Simulation summary

crystal  space group  case  method  remark  result
hydroxylated ZnO (wurtzite) (0001), 5.6 bridging OH/nm^2  -  reaction O-H* + Zn(acac)2 → O-Zn(acac)* + Hacac (first ligand exchange), A = 1.08 nm² per surface cell  r²SCAN+rVV10  not checked against measurements; a bond of the adsorbed molecule has already changed; the polar slab has an unscreened field  adsorption energy before reaction (negative if bound) -2.28 eV
N_ad on the Si-terminated tetragonal WSi2(112) slab already carrying Si adatoms at an areal density of 14.5 nm⁻²  -  in-plane cell area 1.24 nm²  r²SCAN+rVV10//rev-vdW-DF2  the same calculation in rev-vdW-DF2 missed its lab check on clean surfaces; the search may have missed a lower arrangement of the layer  formation energy (against NH3(g) and H2(g)) -0.96 eV; change in adsorption energy from the clean surface (positive if weaker) -0.92 eV
BCl3 on the (0001) face of α-quartz SiO2 with 9.7 F per nm²  -  molecular adsorption, coverage 0.70 nm⁻²  HSE06-D3//r²SCAN+rVV10  not checked against measurements  adsorption energy (negative if bound) -0.28 eV
ferroelectric orthorhombic hafnium oxide  -  Sc–C defect pair (Sc(Hf)–C(O)), lowest-energy configuration for each charge state  DD-r²SCAN  not checked against measurements  relaxation volume (charge -1, Fermi level at the valence band top) 6.9 Å³; relaxation volume (charge -1, Fermi level at the conduction band bottom) 5.1 Å³; slope of the formation energy with tensile biaxial strain in the (001) plane (charge -1, Fermi level at the valence band top) -70 meV/%; slope of the formation energy with tensile strain under uniaxial stress along [100] (charge -1, Fermi level at the valence band top) 86 meV/%
CO2* on O-precovered Ru(10-15), 14.8 O nm⁻²  -  in-plane cell area 1.35 nm²  rev-vdW-DF2  the search may have missed a lower arrangement of the layer  longest O-C bond length within the adsorbate 1.18 Å
Al0.75Sc0.25N in the flat-layer P6_3/mmc-type hexagonal structure (planarity imposed), with Mg on 2.08% and Si on 2.08% of cation sites  -  zero stress, one Al34Sc12SiMgN48 special quasirandom structure (SQS)  DFT (LDA)  not checked against measurements  energy relative to the wurtzite phase 67.6 meV per formula unit
the reaction 3 MoO2Br2(g) + 4 NH3(g) → Mo(s) + 2 MoOBr3(g) + 2 H2(g) + 2 N2(g) + 4 H2O(g)  -  -  optB88-vdW//rev-vdW-DF2  this method missed its lab check, putting depositions too far uphill  electronic reaction energy 3.96 eV; reaction free energy with each gas at 1 bar (200 °C) 1.39 eV; reaction free energy with each gas at 1 bar (300 °C) 0.96 eV; reaction free energy with each gas at 1 bar (400 °C) 0.52 eV
cubic CoAl (cobalt aluminide)  Pm-3m, no. 221  randomly located carbon interstitial defects (C_i), concentration of 6.1 per 100 lattice sites, magnetic moments initialized parallel  r²SCAN on PBEsol geometries  not fully relaxed; this functional tends to overestimate metals' moments  mean size of an atom's magnetic moment 0.26 μB; largest size of an atom's magnetic moment 1.08 μB
one Sc atom filling a single Ti vacancy 4.0 Å beneath the Al-terminated (110) facet of Al3Ti  -  -  rev-vdW-DF2  -  height of Sc above the clean surface's top atoms -3.95 Å; displacement of Sc from the lattice site 0.07 Å; distance from Sc to the nearest Al 2.76 Å; Bader charge of Sc 1.12 e; largest displacement of a host atom 0.18 Å
Nb2O5 in the amorphous state  -  one triplet O2 molecule, at one cell's bottleneck, in a ring of 8 Nb and 8 O atoms, centred 1.94 Å from the nearest atom of the undisturbed glass, closest contact O to O 2.37 Å  r²SCAN+rVV10  a learned potential made the glass; bonds of the glass change; the search can miss sites where the gas takes an electron or reacts; a lower path may be missing  length of the hop over the barrier 2.4 Å; largest net move of an atom of the glass in the hop over the barrier 2.8 Å; barrier of that single hop from its shallower side (at coarser settings) 1.00 eV; barrier of that single hop from its deeper side (at coarser settings) 1.68 eV
β-Si3N4(10-10) with NH2 and NH coverages of 4.5 and 4.5 nm⁻²  -  band of the rock of NH2 bonded to Si (the lower in wavenumber of 2 such; one mode per cell) at the reacting site after the step N-H* + Hf(NMe2)4 → N-Hf(NMe2)3* + HNMe2, in-plane cell area of 1.3 nm²  rev-vdW-DF2  not checked against measurements; the product may have lower forms  infrared intensity (per cell, field normal to the surface) 1.8 km/mol
the gas-phase protolysis Al(N(CH3)2)3 + CH3SH → Al(N(CH3)2)2(CH3S) + HN(CH3)2  -  -  transition-state theory with Eckart tunneling on PBE0-D3(BJ)//ωB97X-D3(BJ)  the same calculation in ωB97M-V missed its lab check on rates; overstated, as the saddle lies below the reactants  log10 of the rate constant in cm³ molecule⁻¹ s⁻¹ (100 °C, high-pressure limit) -10.3; log10 of the rate constant in cm³ molecule⁻¹ s⁻¹ (200 °C, high-pressure limit) -11.1; log10 of the rate constant in cm³ molecule⁻¹ s⁻¹ (300 °C, high-pressure limit) -11.7; log10 of the rate constant in cm³ molecule⁻¹ s⁻¹ (400 °C, high-pressure limit) -12.0